{"compound": "Al5N2As2Sb", "space_group": "R3m", "method": "HSE06", "remark": "doubtful: it includes the strain energy of another functional's geometry", "formation energy from the elements [eV atom⁻¹]": -0.38}
{"compound": "Ga5PAs3Sb", "space_group": "Imm2", "method": "GFN1-xTB (tight binding)", "G_VRH [GPa]": 28.45, "Young's modulus (Voigt–Reuss–Hill average) [GPa]": 73.50, "Poisson's ratio (Voigt–Reuss–Hill average)": 0.292, "calculated Vickers hardness (empirical relation) [GPa]": 4.296, "polycrystalline longitudinal elastic wave velocity vl [km/s]": 4.446, "transverse acoustic velocity vT in polycrystalline form [km/s]": 2.411}
{"compound": "SnPt3Te8", "space_group": "P-3m1", "system": "-1% biaxial strain in the (0001) plane", "method": "SG4", "calculated VBM–CBM gap [eV]": 0.00}
{"compound": "MgSc2Fe", "space_group": "P4/mmm", "system": "+2% biaxial strain in the (001) plane, other dimensions held", "method": "PBEsol", "lowest zone-center optical phonon frequency (negative if imaginary) [cm⁻¹]": 119.3}
{"compound": "CuAlF6", "space_group": "P-3", "method": "r2SCAN", "remark": "doubtful", "magnetization M [μB/atom]": 0.08}
{"compound": "In2Al4As3Sb3", "space_group": "P3m1", "method": "vdW-DF2", "formation energy from the elements [eV atom⁻¹]": -0.33}
{"compound": "TaWMo2S8", "space_group": "Cm", "system": "-1.2% biaxial strain in the (100) plane", "method": "LDA", "calculated VBM–CBM gap [eV]": 0.00}
{"compound": "InCoF6", "space_group": "R-3", "method": "HSE06", "magnetization M [μB/atom]": 0.50}